DFT results

[DFT (PBE)] Sr2FeOsO6 in #123, ordered, space group P4/mmm, 33% unlike pairs: cell volume per atom = 12.4 Å3/atom